formula & space group & case & method & remark & result \\
\hline
MoTlOI$_4$ & No. 5 & free-standing 2D crystal, 2-layer & HSE & not the ground state & largest spin moment on one atom 0.505 μB \\
CdZn$_2$S$_2$Se(10$\bar{1}$0) slab & No. 186 & t$_{film}$ = 3.4 Å & HSE & - & ionization energy 6.33 eV \\
CuSnSb & F-43m & - & r²SCAN+SOC & - & formation energy 0.12 eV per atom \\
Ti4CrAlN2 & P-6m2 & - & HSE & - & magnetic moment 0.42 μB per atom \\
LaRuNiAs$_2$(100) slab & No. 129 & t$_{film}$ = 4.2 Å & HSE & - & density of states within about 0.2 eV of the Fermi level 0.659 states/eV per atom \\
ordered Mg$_{0.25}$Zn$_{0.75}$O(100) slab & No. 139 & t$_{film}$ = 10.6 Å & HSE & - & mean distance to the nearest neighbour 2.110 Å; distance between the film's outermost nuclei 8.571 Å; shortest distance between two atoms 2.070 Å \\
Pt8CuAg3Ga4 & Immm & - & PET-OMAD-S (machine-learned potential) & - & volume 14.7 Å³ per atom \\
Li$_2$AuSn$_2$(001) slab & No. 141 & t$_{film}$ = 19.6 Å & PBEsol+D3 & doubtful: it includes the strain energy of another functional's geometry & surface energy 1.30 J/m² \\
Ti3NiAgAl & I4/mmm & - & HSE & doubtful: it includes the strain energy of another functional's geometry & formation energy -0.12 eV per atom \\
ordered Sc$_{0.75}$In$_{0.25}$N & No. 65 & neutral Sc vacancy (site 2 of 3), 32-site supercell & HSE & doubtful: the moment doesn't fit the electron count, so bands are partly filled on this k-mesh & calculated widest gap near the Fermi level 0.889 eV; calculated gap between filled and empty levels 0.000 eV; net spin moment of the cell 2.251 μB; largest spin moment on one atom 0.502 μB \\
Ba$_4$Sr$_2$Ca$_3$(010) slab & No. 12 & t$_{film}$ = 9.3 Å & GGA-PBEsol & - & density of states within about 0.2 eV of the Fermi level 1.577 states/eV per atom \\
ordered Mg$_{0.2}$Cd$_{0.8}$S & No. 119 & - & optB88-vdW & - & calculated widest gap near the Fermi level 1.330 eV; calculated gap between filled and empty levels 1.330 eV \\